Computed values

Compound	Theory	Remark	ε(0)
As10Se90 glass (at.%)	DFT-r2SCAN	a learned potential made the glass	8.779
Si0.75Zr0.25O0.444N1.037 glass	DFT-r2SCAN	a learned potential made the glass	11.867
(HfO2)0.95(ZrO2)0.05 glass	DFT-r2SCAN	a learned potential made the glass	19.274
Si0.54Ca0.46O1.32N0.147 glass	DFT-r2SCAN	a learned potential made the glass	9.007
amorphous Al74Ge14Si12 oxide	DFT-r2SCAN	a learned potential made the glass	8.364
Ge5Se95 glass	DFT-r2SCAN	a learned potential made the glass	8.285
Si0.29B0.28Al0.27Zr0.16O1.276N0.299 glass	DFT-r2SCAN	a learned potential made the glass	7.778
(TiO2)0.56(ZrO2)0.44 glass	DFT-r2SCAN	a learned potential made the glass	28.199
Si57N28H15 glass (at.%, mass density 2.643 g cm⁻³)	DFT-r2SCAN	a learned potential made the glass	12.830
Si21B57H22 glass (at.%, mass density 2.141 g cm⁻³)	DFT-r2SCAN	a learned potential made the glass	15.158
amorphous Hf57Al43 oxide	DFT-r2SCAN	a learned potential made the glass	15.287
Al0.56B0.44O0.896N0.403 glass	DFT-r2SCAN	a learned potential made the glass	7.313